Calculated properties

DFT (LDA) gives Al2GeSe (space group I-42d) (-2.4% biaxial strain in the (001) plane) a mean electron mass of 0.33 electron masses.